Calculated properties

## a-SiO$_{2}$ with 4.1 surface OH sites per nm², band of the O-H stretch of weakly hydrogen-bonded OH bonded to Si (mixed with the O-H stretch of hydrogen-bonded OH bonded to Si; one mode per cell) at the reacting site before the step O-H* + O-Si(nPr)Cl2* → (O)2Si(nPr)Cl* + HCl (earlier: Si(nPr)Cl3 binds at O-H and loses Cl as HCl), 1.5 nm² supercell
r²SCAN+rVV10 results
remark: such values missed their lab check in r2SCAN+rVV10; one small patch, and a learned potential made the glass; rough for a hydrogen-bonded group
Morse estimate of the anharmonic vibrational wave number: 3517 1/cm